{"formula": "Ga3AlBAs5", "sg": "R3m", "case": "cell parameters taken from Ga3AlBP5", "xc": "DFT (r2SCAN)", "elastic stiffness c33 [GPa]": 253.4, "elastic stiffness c44 [GPa]": 47.15, "Hill-averaged Poisson ratio": 0.313, "longitudinal wave velocity of the polycrystalline aggregate [km s⁻¹]": 6.063, "shear sound speed (polycrystalline) [km s⁻¹]": 3.161, "Debye temperature from elastic wave velocities [K]": 397.1}
{"formula": "COSe", "sg": "R3m", "xc": "HSE06+D3", "elastic stiffness c33 [GPa]": 21.45, "elastic stiffness c44 [GPa]": 1.51, "Hill-averaged Poisson ratio": 0.253}
{"formula": "ZnNiN", "sg": "P4/mmm", "case": "cell parameters taken from MgNiN", "xc": "DFT (PBEsol)", "elastic stiffness c33 [GPa]": 592.0, "elastic stiffness c44 [GPa]": 17.86, "maximum spin magnetic moment on a single atom [Bohr magnetons]": 0.000, "Hill-averaged Poisson ratio": 0.395, "longitudinal wave velocity of the polycrystalline aggregate [km s⁻¹]": 5.075, "shear sound speed (polycrystalline) [km s⁻¹]": 2.113}
{"formula": "Hf3Zr3GeSi2", "sg": "P-62m", "case": "cell parameters taken from Hf3Ti3GeSi2", "xc": "DFT (r2SCAN)", "elastic stiffness c33 [GPa]": 270.6, "elastic stiffness c44 [GPa]": 119.2, "Hill-averaged Poisson ratio": 0.312, "longitudinal wave velocity of the polycrystalline aggregate [km s⁻¹]": 5.753, "shear sound speed (polycrystalline) [km s⁻¹]": 3.006, "Debye temperature from elastic wave velocities [K]": 387.1}
{"formula": "YIr3Si2", "sg": "P6/mmm", "xc": "hybrid DFT (HSE06)", "elastic stiffness c33 [GPa]": 488.8, "elastic stiffness c44 [GPa]": 118.0, "Hill-averaged Poisson ratio": 0.250, "longitudinal wave velocity of the polycrystalline aggregate [km s⁻¹]": 5.741, "shear sound speed (polycrystalline) [km s⁻¹]": 3.316, "Debye temperature from elastic wave velocities [K]": 435.0}
{"formula": "Ni7AuSn8", "sg": "P-3m1", "xc": "DFT (PBEsol)", "elastic stiffness c33 [GPa]": 214.9, "elastic stiffness c44 [GPa]": 76.63, "Hill-averaged Poisson ratio": 0.321, "longitudinal wave velocity of the polycrystalline aggregate [km s⁻¹]": 4.546, "shear sound speed (polycrystalline) [km s⁻¹]": 2.335, "Debye temperature from elastic wave velocities [K]": 300.3}
{"formula": "HfZr7C4N", "sg": "R3m", "xc": "DFT (r2SCAN)", "elastic stiffness c33 [GPa]": 295.6, "elastic stiffness c44 [GPa]": 80.83, "Hill-averaged Poisson ratio": 0.242, "longitudinal wave velocity of the polycrystalline aggregate [km s⁻¹]": 6.489, "shear sound speed (polycrystalline) [km s⁻¹]": 3.784, "Debye temperature from elastic wave velocities [K]": 498.8}
{"formula": "CuInSTe", "sg": "R3m", "xc": "DFT (PBEsol)", "elastic stiffness c33 [GPa]": 96.39, "elastic stiffness c44 [GPa]": 17.59, "Hill-averaged Poisson ratio": 0.382, "longitudinal wave velocity of the polycrystalline aggregate [km s⁻¹]": 3.798, "shear sound speed (polycrystalline) [km s⁻¹]": 1.661, "Debye temperature from elastic wave velocities [K]": 190.0}